Computed values

With r2SCAN meta-GGA, we obtain for a (111)-oriented tetragonal PbVO₃ surface (remark: may be polar) a surface energy σ of 0.80 J m⁻². Calculations on a (101̄0)-oriented 14H-carborundum surface with r2SCAN meta-GGA (remark: may be polar) yield a surface energy σ of 3.76 J m⁻². Measurements on SiC (phase not stated) find a mean surface energy of 2.8 J/m² (ceramic).